- Cd4Hg2STe5 in #156, neutral Cd vacancy (VCd) (site 4 of 4), 36-atom cell, from the pure elements: DFT-PBE formation enthalpy 2.66 eV
- tantalum monocarbide (TaC) in #186, neutral C vacancy (VC) (site 2 of 2), 32-atom cell, Ta-rich: DFT-PBE (remark: doubtful: it includes the strain energy of another functional's geometry) formation enthalpy 1.07 eV